DFT results

Pd2Pt2GeSi3 (Pm, No. 6); LDA; electronic DOS in a window of about ±0.2 eV centered on the Fermi energy 0.274 states/eV per atom
Sn2GaInNi4 (Pmmm, No. 47); PBE; electronic DOS in a window of about ±0.2 eV centered on the Fermi energy 0.330 states/eV per atom
Ni2PAsSe6 (Cm), -3.6% biaxial strain in the (001) plane; rev-vdW-DF2; electronic DOS in a window of about ±0.2 eV centered on the Fermi energy 0.692 states/eV per atom; strain energy per atom 26.02 meV per atom; average of the two in-plane principal stresses (tension taken as positive) -5.779 GPa
IrCoCu2Al4 (Cmm2); r2SCAN; electronic DOS in a window of about ±0.2 eV centered on the Fermi energy 0.085 states/eV per atom
HfSiSe4 (P-4m2, No. 115); PBE; electronic DOS in a window of about ±0.2 eV centered on the Fermi energy 0.169 states/eV per atom
Cr2PI (Pmn2_1, No. 31), uniaxially strained by +1% along [001]; PBE; electronic DOS in a window of about ±0.2 eV centered on the Fermi energy 0.670 states/eV per atom; largest atomic spin magnetic moment 3.086 Bohr magnetons; strain energy per atom 0.378 meV per atom; uniaxial stress (tension positive) 0.579 GPa
In3Ni2 (P-3m1, No. 164), 4 GPa; PBE; electronic DOS in a window of about ±0.2 eV centered on the Fermi energy 0.319 states/eV per atom
Re3B (Cmcm), -0.8% uniaxial strain along [100]; PBEsol; electronic DOS in a window of about ±0.2 eV centered on the Fermi energy 0.554 states/eV per atom
WK2Cl6 (Fm-3m, No. 225), (001) in-plane biaxial strain of +1%, no out-of-plane cell relaxation; rev-vdW-DF2; electronic DOS in a window of about ±0.2 eV centered on the Fermi energy 1.150 states/eV per atom
TaTi2N3 (P-6m2); r2SCAN; electronic DOS in a window of about ±0.2 eV centered on the Fermi energy 0.258 states/eV per atom; degree of spin polarisation around EF -62.02 %; largest atomic spin magnetic moment 0.690 Bohr magnetons
CuCo (P-6m2, No. 187); PBE; electronic DOS in a window of about ±0.2 eV centered on the Fermi energy 0.976 states/eV per atom; ⟨vF⟩ 3.293 10⁵ m/s; degree of spin polarisation around EF -66.21 %; largest atomic spin magnetic moment 1.693 Bohr magnetons
CrMo3N4 (P2/m, No. 10), +1% biaxial strain parallel to (001); revPBE (remark: doubtful); electronic DOS in a window of about ±0.2 eV centered on the Fermi energy 0.530 states/eV per atom
NbNiSi2 (I-4m2), on the lattice of NbNiAl2; PBEsol; electronic DOS in a window of about ±0.2 eV centered on the Fermi energy 0.579 states/eV per atom; ⟨vF⟩ 3.447 10⁵ m/s; largest atomic spin magnetic moment 0.000 Bohr magnetons
Sc4Ru2InAl (Pmmm); PBE; electronic DOS in a window of about ±0.2 eV centered on the Fermi energy 0.372 states/eV per atom
Ta2SiGe3 (Amm2, No. 38); PBE; electronic DOS in a window of about ±0.2 eV centered on the Fermi energy 0.286 states/eV per atom
TiCuLi2 (P4/mmm, No. 123), 16 GPa; PBEsol (remark: doubtful); electronic DOS in a window of about ±0.2 eV centered on the Fermi energy 1.140 states/eV per atom; ⟨vF⟩ 2.545 10⁵ m/s; degree of spin polarisation around EF 14.37 %; largest atomic spin magnetic moment 0.175 Bohr magnetons
GaInTe2 (P4/mmm, No. 123); WC+SOC; electronic DOS in a window of about ±0.2 eV centered on the Fermi energy 0.471 states/eV per atom
WCo2Si (Fm-3m); WC; electronic DOS in a window of about ±0.2 eV centered on the Fermi energy 1.400 states/eV per atom; ⟨vF⟩ 2.009 10⁵ m/s; degree of spin polarisation around EF -49.16 %; largest atomic spin magnetic moment 0.422 Bohr magnetons
TiTaAl6 (Cmmm), -3% biaxial strain in the (001) plane, other dimensions held; PBE; electronic DOS in a window of about ±0.2 eV centered on the Fermi energy 0.291 states/eV per atom
NbPI (P-6m2); PBE+D3(BJ); electronic DOS in a window of about ±0.2 eV centered on the Fermi energy 0.606 states/eV per atom
NiCoPAs (Pmm2, No. 25); SCAN; electronic DOS in a window of about ±0.2 eV centered on the Fermi energy 0.563 states/eV per atom
NiAs-type TiTe; r2SCAN; electronic DOS in a window of about ±0.2 eV centered on the Fermi energy 0.601 states/eV per atom
PtNiSr (Imma, No. 74); PBEsol; electronic DOS in a window of about ±0.2 eV centered on the Fermi energy 0.800 states/eV per atom
CoPdSi2 (P4/mmm); r2SCAN; electronic DOS in a window of about ±0.2 eV centered on the Fermi energy 0.586 states/eV per atom; ⟨vF⟩ 4.710 10⁵ m/s